{"formula": "In2MoS2", "sg": "P-3m1", "xc": "r2SCAN+rVV10", "density [g/cc]": 6.12, "energy above the lowest-energy combination of other phases [meV atom⁻¹]": 20, "cohesive energy Ec [eV atom⁻¹]": 4.07, "density of states at the Fermi energy [per eV per atom]": 0.21}
{"formula": "NaCd4P3", "sg": "R-3m", "xc": "rev-vdW-DF2", "density [g/cc]": 5.18, "energy above the lowest-energy combination of other phases [meV atom⁻¹]": 11}
{"formula": "BiPt2Te3", "sg": "P3m1", "xc": "DFT (r2SCAN)", "density [g/cc]": 10.44, "energy above the lowest-energy combination of other phases [meV atom⁻¹]": -2, "cohesive energy Ec [eV atom⁻¹]": 3.81, "density of states at the Fermi energy [per eV per atom]": 0.27}
{"formula": "Ti2GeC MAX phase", "sg": "P63/mmc", "xc": "DFT (r2SCAN)", "density [g/cc]": 5.63, "energy above the lowest-energy combination of other phases [meV atom⁻¹]": -3, "cohesive energy Ec [eV atom⁻¹]": 6.10, "density of states at the Fermi energy [per eV per atom]": 0.39, "measured": "density = 5.68 g/cm³ (theoretical density from lattice parameters)"}
{"formula": "KCdPS4", "sg": "I-4", "xc": "r2SCAN+rVV10", "density [g/cc]": 3.04, "energy above the lowest-energy combination of other phases [meV atom⁻¹]": 0, "cohesive energy Ec [eV atom⁻¹]": 3.38}
{"formula": "TiVB2P", "sg": "R3m", "xc": "DFT (r2SCAN)", "density [g/cc]": 4.76, "cohesive energy Ec [eV atom⁻¹]": 5.87, "density of states at the Fermi energy [per eV per atom]": 0.234}
{"formula": "KCu3Te2", "sg": "P-1", "xc": "DFT (r2SCAN)", "density [g/cc]": 5.74, "cohesive energy Ec [eV atom⁻¹]": 3.20}
{"formula": "NaSn2Br5", "sg": "P21/m", "xc": "r2SCAN+rVV10", "density [g/cc]": 4.20, "energy above the lowest-energy combination of other phases [meV atom⁻¹]": 44, "cohesive energy Ec [eV atom⁻¹]": 2.96}